| Formula | Symmetry | Functional | κ_lat along the highest-conductivity axis (T = 300 K, r²SCAN) [W/m-K] |
|---|---|---|---|
| pyrochlore Y2Ge2O7 | Fd-3m | r2SCAN | 7.61 |
| Ca2PbSi3O9 | P-1 | r2SCAN | 2.37 |
| tetragonal Cu2MgGeTe4 | I-42m | r2SCAN | 6.81 |
| monoclinic SrSiN2 | P2_1/c | r2SCAN | 5.45 |
| monoclinic Ag2HfTe3 | C2/m | r2SCAN | 1.02 |
| monoclinic MgHg2Te3 | Cc | r2SCAN | 0.625 |
| orthorhombic SrV2O6 | Pnma | r2SCAN | 6.58 |
| corundum-type Mg4Ta2O9 | P-3c1 | r2SCAN | 8.50 |